Calculated properties

r2SCAN with half a core hole gives an O atom (of a hydroxyl; neighbours Zn at 1.91 Å (which has 4 O), Zn at 1.99 Å (4 O), Ga at 2.35 Å (5 O); H at 0.993 Å; 0.99 Å from the defect) at interstitial H (charge +1; as a hydroxyl; nearest metals Zn at 2.2 Å, Zn at 2.5 Å, Ga at 2.7 Å, Zn at 2.7 Å and Ga at 2.8 Å) in amorphous oxide of Ga and Zn in the atomic ratio 1:1 (remark: such values missed their lab check; a learned potential made the glass; includes a lasting rearrangement of the glass) an O K-edge onset energy relative to that of the same atom in the defect-free cell of 1.64 eV and an O K-edge absorption centroid shift relative to the same atom without the defect of 1.04 eV. transition-state theory on HSE06-D3(BJ)//r2SCAN+rVV10 predicts that the reaction Cl* + H* → HCl(g) (recombinative desorption) at two top atoms that face each other across a trough (Si-Cl and Ge-H) on otherwise H-passivated Si(110) surface (1.25 nm² cell) (remark: r2SCAN+rVV10 missed its lab check on barriers; the products lie above the transition state) has a base-10 logarithm of the barrier-crossing rate constant in s⁻¹ at 400 °C of -5.9, a base-10 logarithm of the barrier-crossing rate constant in s⁻¹ at 600 °C of -1.3, a base-10 logarithm of the barrier-crossing rate constant in s⁻¹ at 800 °C of 1.6 and a base-10 logarithm of the barrier-crossing rate constant in s⁻¹ at 1000 °C of 3.6. transition-state theory on rev-vdW-DF2 on r2SCAN+rVV10 geometries gives one H atom on free-standing monolayer h-BN with a Stone-Wales defect (the relaxed defect's two sides differ, and one is called the upper) (remark: not checked against measurements; the atom heals the defect; the atom probably desorbs more easily than it passes; rough, by a factor of ten or more; no tunnelling) a log10(k / s⁻¹) for passage through the sheet from the landing site on approach from above, 25 °C of -11.7 and a log10(k / s⁻¹) for passage through the sheet from the landing site on approach from above, 400 °C of 2.2. BEEF-vdW on rescaled rev-vdW-DF2 geometries predicts that Ti(0001) with one Ti atom 2.2 Å below the surface replaced by Sn (remark: the same calculation in rev-vdW-DF2 missed its lab check on pure metals; magnetic, but relaxed without spin; reference state: magnetic, but relaxed without spin) has an energy change on moving the impurity to this site from an equivalent site 4.5 Å below the surface of 0.37 eV. ωB97X-D3(BJ) predicts that the activated complex through which CH3CH2I oxidatively adds to IrH(CO)3 in the gas phase to yield IrH(C2H5)I(CO)3 (singlet path) has a modulus of the imaginary frequency ω‡ of 520 1/cm and a Hirshfeld partial charge summed over the first reactant's atoms of -0.06 e. HSE06 on r2SCAN geometries predicts that an O atom (bonded to 2 In and 2 Zn; 3.41 Å from the defect) at an O vacancy (charge 0; the missing O was bonded to 2 In and 2 Zn; nearest metals In at 1.6 Å, In at 1.9 Å, Zn at 2.3 Å, Zn at 2.7 Å and Zn at 2.9 Å) in amorphous InGaZnO_x (In/Ga/Zn molar ratio 5/1/6) (remark: such values missed their lab check; a learned potential made the glass) has a ¹⁷O quadrupole coupling constant (C_Q) of 2.00 MHz. rev-vdW-DF2 predicts that an antiparallel GaSe-type AlSe/ZrS2 heterobilayer (AlSe on top) in AbC/AccA stacking (sites lettered from the bottom, anions in capitals, strained to a common lattice) (remark: not checked against measurements) has a valence band edge E_v relative to the vacuum above the top surface of -6.037 eV and an E_CBM w.r.t. the vacuum above the top surface of -5.349 eV. r2SCAN gives molybdenum phosphide (MoP) [No. 187] (WC-type structure, in shear on (0001) along [1-100], other stresses relaxed) a normal strain ε_n across the shear plane at γ = 1.4% of 0.0 %, a normal strain ε_n across the shear plane at γ = 3.5% of 0.1 %, a normal strain ε_n across the shear plane at γ = 7% of 0.3 %, a normal strain ε_n across the shear plane at γ = 10.5% of 0.6 %, a normal strain ε_n across the shear plane at γ = 14% of 1.1 % and a normal strain ε_n across the shear plane at γ = 17.5% of 1.5 %. r2SCAN ΔSCF on r2SCAN+rVV10 geometries gives a surface Al atom (bonded to 5 O; 1.5 Å below the adsorbate-free surface's top heavy atom) beside intact adsorbed dicobalt hexacarbonyl tert-butylacetylene on bare α-Al2O3 (0001) substrate (coverage 0.73 per nm²) (remark: its lab check passed, but had no case like this; a bond of the surface opens) an Al 2p3/2 binding energy shift relative to the substrate peak of 0.07 eV, an Al 2p3/2 XPS shift due to initial-state effects, measured from the substrate's own peak of -0.01 eV and a final-state component of the Al 2p3/2 CLS (referenced to the substrate line) of 0.08 eV. ωB97M-V/SMD//B3LYP-D4 gives In–P bond cleavage in In(OH)2(H2O)-PH2 (a cluster model of InP) by OH⁻ in aqueous solution (no further explicit waters, etchant at 1 mol/L, hydrolysis) (remark: this method missed its lab check; the metal has fewer neighbors than in many solids, so may react far more easily than its film; the metal may hold too few waters; with so few waters the barrier may be far off; ωB97M-V's barriers on metals are below measured ones) an effective activation Gibbs energy at 25 °C (maximum rise above the lowest preceding minimum, reactants included) of 104.9 kJ mol⁻¹ and a decadic logarithm of the Eyring–Polanyi rate per bond in s⁻¹ at 25 °C with etchant at 1 mol dm⁻³ of -5.6. LAK ΔSCF on r2SCAN geometries gives the nearest metal to an H on metal at an O vacancy holding two H (charge +2) in amorphous InGaZnO_x (In/Ga/Zn molar ratio 5/1/3) (remark: not checked against measurements; a learned potential made the glass; without the cell's charged background, about 0.2 eV higher per unit of positive charge; some sites include a lasting rearrangement of the glass) an In 3d XPS binding-energy shift from the element's average in the defect-free film (mean over 5 In-occupied sites) of 0.28 eV, a minimum In 3d core-level binding-energy shift over 5 In sites (relative to the In mean in the defect-free film) of 0.02 eV and an E_b(In 3d, highest of 5 In sites) − E_b(In 3d, defect-free film mean) of 0.74 eV. r2SCAN-D4//ωB97X-D3(BJ) predicts that the reaction of RhCl3 with PH3 to form Rh(PH2)Cl2 and HCl in the gas phase (remark: the same calculation in ωB97M-V missed its lab check on transition metals' reaction enthalpies; a ground state's spin is unsure) has an enthalpy change from reactants to products at 298 K of -85.8 kJ mol⁻¹.